We ran r²SCAN on C8H3Cl3N2O2 (P-1) and found that its r2SCAN band gap without spin-orbit coupling is 3.15 eV.
When KBiF6 (P42/mcm) is calculated with r²SCAN, the r2SCAN band gap without spin-orbit coupling is 3.89 eV.
We ran r²SCAN on TlS2IO8 (No. 12) and found that its r2SCAN band gap without spin-orbit coupling is 3.07 eV.
We ran r²SCAN on RaTe3 (No. 113) and found that its r2SCAN band gap without spin-orbit coupling is 1.17 eV.